DFT results

1. SrMnZnAs2 (space group P-3m1): DFT-HSE06 calculated min. direct gap 0.87 eV